| Crystal | Case | Functional | Near-Fermi-level density of states (DOS, window half-width ≈ 0.2 eV) [states/eV per atom] |
|---|---|---|---|
| WC-type TaN (11-20) surface | 8.8 Å film | r²SCAN | 0.476 |